an O vacancy with added 2 F near the interface of amorphous Al2O3 on bixbyite In2O3(001), 7.3 Å into the bixbyite In2O3 from interface 1 by r²SCAN (remark: one site in one model; not checked against measurements) => binding energy (positive if bound) relative to 2 separate atoms of interstitial F 7.2 Å into the bixbyite In2O3 (Fermi level at the VBM of bixbyite In2O3) 3.99 eV